Calculated properties

formula  case  theory  remark  result
a-SiO2 with OH:Si = 1:6 (Si36O75H6 cell)  one H2O molecule, at the migration bottleneck of one glass model, inside a ring with 7 Si and 7 O members, centred 2.25 Å from the nearest atom before gas insertion, tightest contact 1.62 Å from guest H to host O  transition-state theory on r2SCAN+rVV10  not checked against measurements; the glass is a bond-switching model; a lower path may be missing; uncertain by an order of magnitude or more; a real film may be far more permeable  cell-specific log10 permeability (mol/(m s Pa), dilute gas, T = 200 °C) -20.6; cell-specific log10 permeability (mol/(m s Pa), dilute gas, T = 400 °C) -19.2
HfO2 on In2O3 (both amorphous)  O atom (bonded to 4 Hf at 2.15 to 2.24 Å; 5.1 Å into the amorphous HfO2 from the interface) in a stack  HSE06 ΔSCF  atoms' shifts narrowly missed their lab check; one small model of the interface; includes this model's interface dipole  core-level shift (CLS) of O 1s from its mean binding energy at interior sites of the amorphous In2O3 0.19 eV
2×1-reconstructed clean Si(001)  reaction PH3(g) → PH2* + H* (dissociative adsorption; PH2 goes to the Si atom and H to the P atom) at the two atoms of one dimer (bare Si and bare P), surface supercell of 2.36 nm²  transition-state theory on RPBE//r2SCAN+rVV10  r2SCAN+rVV10 missed its lab check on barriers; a lower path may exist  log10 of the rate in s⁻¹ per unoccupied site for gas-phase reactant at 1 Torr crossing the barrier at 400 °C -0.5; log10 of the rate in s⁻¹ per unoccupied site for gas-phase reactant at 1 Torr crossing the barrier at 600 °C 0.2; log10 of the rate in s⁻¹ per unoccupied site for gas-phase reactant at 1 Torr crossing the barrier at 800 °C 0.7; log10 of the rate in s⁻¹ per unoccupied site for gas-phase reactant at 1 Torr crossing the barrier at 1000 °C 1.1
the gas-phase dissociation FeCpCl(CO)2⁺ → FeCl(CO)2 + Cp⁺  -  ωB97M-V//ωB97X-D3(BJ)  not checked against measurements; a ground state's spin is unsure  fragmentation energy at 0 K 3.34 eV
Ba atom inserted into amorphous Si3N4  E_F = (E_VBM + E_CBM)/2  r2SCAN+rVV10 on r2SCAN geometries  not checked against measurements; a learned potential made the glass; no lower charge was tried; the guest binds to a flaw of the glass in some cells  most stable charge state 0.00 e
thermal ALD of Ir on Ir(111) from Ir(MeCp)(chd), then CH3CH2I, then H2  doses: 10 Pa for 2 s then 100 Pa for 10 s then 100 Pa for 10 s, with 5 s purges, chd: 1,3-cyclohexadiene  a mean-field microkinetic model on r2SCAN+rVV10//rev-vdW-DF2 (worse than guessing on published processes)  this model missed its lab check; the model has no sink for the precursor's carbon, so any that stays limits growth; no sign that the precursor is stable  upper temperature limit of the ALD window (scanned from 50 to 400 °C) 400 °C
amorphous Ga2O3  Ga atom (bonded to 5 O at 1.87 to 2.14 Å), defect-free, quenched sample 3  HSE06 on r2SCAN geometries  such values missed their lab check; a learned potential made the glass  ⁷¹Ga C_Q -18.2 MHz
InGaZnO4 in a low-density amorphous state at 4.75 g/cm³  O atom (bonded to 1 In, 1 Ga and 1 Zn at 1.85 to 2.16 Å), defect-free, melt-quenched sample 2  r2SCAN with semicore states  such values missed their lab check; a learned potential made the glass  oxygen-17 quadrupolar coupling C_Q 4.92 MHz
HfI4 adsorbed on diamond(100)-(2×1), with one H on each dimer atom  coverage 0.99 per nm², intact  ωB97M-V//r2SCAN+rVV10  not checked against measurements  adsorbate binding energy E_b (more negative = stronger binding) -0.67 eV
an isolated pair of neutral H and In atoms  lowest electronic state found, classical scattering by the repulsive part of the potential, In striking H at rest, by laboratory energy  scalar-relativistic r2SCAN  not checked against measurements  nuclear stopping cross-section S_n(E) at E = 11491 eV 220 eV Å²; nuclear stopping cross-section S_n(E) at E = 34472 eV 316 eV Å²; nuclear stopping cross-section S_n(E) at E = 114907 eV 389 eV Å²; nuclear stopping cross-section S_n(E) at E = 344720 eV 373 eV Å²
elementary step cyclo[C(CCH2)CHCH(O)CHCHCH]* + O* -> cyclo[C(CCH)CHCH(O)CHCHCH]* + OH* on the Mo(111) surface  -  rev-vdW-DF2  -  stretched C-H bond length in the TS geometry (bond breaking) 1.42 angstrom; length of the forming H-O bond in the transition state 1.30 angstrom; ν‡ (magnitude of the imaginary frequency, fixed slab) 1434 1/cm; Bader charge on the adsorbate in the transition state (net) -3.21 e; zero-point vibrational energy correction to the forward reaction barrier -0.19 eV
bare C54-TiSi2(001) versus methylated amorphous SiO2 (a model of SiOCH), with 2.8 Si-CH3 and 1.4 OH per nm²  initial uptake of tricarbonyl(trimethylenemethane)ruthenium after the inhibitor bis(dimethylamino)dimethylsilane (100 Pa; a full layer wherever it stays), precursor at 10 Pa  transition-state theory on rev-vdW-DF2//r2SCAN+rVV10 (no better than guessing on published processes)  this method missed its lab check on sticking probabilities; first steps on ideal surfaces, not a film's selectivity; one patch of a glass that a learned potential made; the limits are for a further step that takes 1 s or no time; the slab has a lower form; the slab may have a lower form; this approach missed its lab check on selectivity; uptake on SiOCH may be too high; uptake on TiSi2(001) may be too high  lower-bound log₁₀ uptake-rate ratio, TiSi2(001)/SiOCH, at 150 °C -15.8; upper limit of lg(R_TiSi2(001)/R_SiOCH) at T = 150 °C -14.7